Calculated properties

When BeCdSi2As4 (space group I-4) (uniaxial strain ε = -1.5% along [001]) is calculated with TPSSh, the cell volume per atom is 21.4 Å^3/atom.